Simulation summary

Q: What does hybrid DFT (HSE06) give for a Si-for-F substitution (SiF) in rhombohedral YOF (remark: this charge state isn't settled)?
A: The distance from the Si atom to its nearest neighbour, Y (charge -4) is 2.50 Å and the displacement of the Si atom from the lattice site (charge -4) is 0.85 Å.